Simulation summary

crystal, space group, theory, result
AuAlS2, R-3m, r²SCAN+D4, net magnetic moment μ 0.0 μB/atom
SrPtIn4, Cmcm, r²SCAN, "energy width of the hyperbolic regime 0.00 eV; chroma C* 4; CIELAB L* 85; a* 1; b* color value (+ yellow, − blue) 4; minimum plasma frequency over polarization directions 3.88 eV"